DFT results

compound & space group & system & theory & remark & result & observed \\
\hline
Ba$_5$Ca (010) & Amm2, No. 38 & 6.4 Å film & LDA & doubtful: the cells may differ in a second way, such as a distortion that only some of them made, so their differences needn't come from the stated change & density of states within about 0.2 eV of the Fermi level 0.891 states/eV per atom & - \\
H6PNO4 & I-42d & C substituting for N, 1 in 4 & HSE06 & - & computed widest gap near the Fermi level 5.857 eV; computed gap between filled and empty levels 1.074 eV; net spin moment of the cell 1 μB; largest spin moment on one atom 0.226 μB & undoped H6PNO4 (I-42d): optical gap 6.8 eV (approximate one-photon absorption edge) \\
TiRhCu$_2$ (100) & I4/mmm, No. 139 & 7.1 Å film & rMS-RPBEl & - & work function 4.24 eV & - \\
CaPdPtGe$_2$ (100) & P4/nmm, No. 129 & 6.5 Å film & r2SCAN & - & surface energy 1.03 J/m2 & - \\
GeSeTe & P3m1, No. 156 & isolated sheet, 2 layers & HSE06+D3(BJ) & doubtful & work function 5.32 eV & - \\
TaRuPd$_2$ & P4/mmm, No. 123 & nickel at the ruthenium position (NiRu), 1 in 8 & PBEsol & - & substitution energy -0.36 eV & - \\
AuIn$_2$ & Fm$\bar{3}$m, No. 225 & ruthenium at the indium position (RuIn), 6.25% Ru & r2SCAN & - & lattice constant a 6.513 Å; mean distance from the doped site to its 4 nearest neighbours 2.823 Å; change in volume per atom -2.354 % & - \\
YMoN3 & Ama2 & (010) surface, 14.4 Å film & HSE06 & - & electron affinity 3.10 eV & - \\
Sc$_4$AgCu (110) & P4/mmm, No. 123 & 9.1 Å film & r2SCAN+D3(BJ) & - & magnetic moment 0.15 μB/atom & - \\
VPt4Pd2 & C2/m & - & HSE06 & - & density of states within about 0.4 eV of the Fermi level 0.682 states/eV per atom & - \\
Ga$_6$AlP$_3$As$_4$ & Imm2, No. 44 & neutral gallium vacancy (VGa) (site 6 of 6), 28-atom cell & HSE06 & - & computed widest gap near the Fermi level 1.508 eV; computed gap between filled and empty levels 0.000 eV & - \\
V$_2$Pd & Fd$\bar{3}$m, No. 227 & - & r2SCAN & - & lattice constant a 6.891 Å & - \\